Computed values

AgCuBr6 (space group R-3, #148) was studied in LDA, where its density of states within about 0.2 eV of the Fermi energy equals 1.382 states/eV per atom. Within HSE06, Ta5Cr3 (space group P4/mmm, #123) is found to have a density of states within about 0.2 eV of the Fermi energy of 0.862 states/eV per atom. Within rVV10, NiTaNb2W4 (space group C2/m) is found to have a density of states within about 0.2 eV of the Fermi energy of 0.827 states/eV per atom. Within PBEsol, CdCuZn2Se4 (space group I-42m, #121) is found to have a density of states within about 0.2 eV of the Fermi energy of 0.557 states/eV per atom. Within HSE06, Pb2HgSSe2 (space group I4mm, #107) is found to have a density of states within about 0.2 eV of the Fermi energy of 0.085 states/eV per atom. Within WC, NbRhAl5 (space group P4/mmm, #123) is found to have a density of states within about 0.2 eV of the Fermi energy of 0.482 states/eV per atom. Within SCAN+rVV10, Au5AgSb (space group P4/mmm, #123) (-1.5% biaxial strain in the (100) plane) is found to have a density of states within about 0.2 eV of the Fermi energy of 0.401 states/eV per atom, a strain energy per atom of 2.629 meV per atom and a mean in-plane stress (negative in compression) of -1.283 GPa. Within PBEsol, Nb3Fe2Cu (space group P4/mmm, #123) (on the lattice of Hf3Fe2Cu) is found to have a density of states within about 0.2 eV of the Fermi energy of 1.129 states/eV per atom, a near-EF spin polarization of 31.27 % and a max. atomic spin moment ms of 1.329 μB.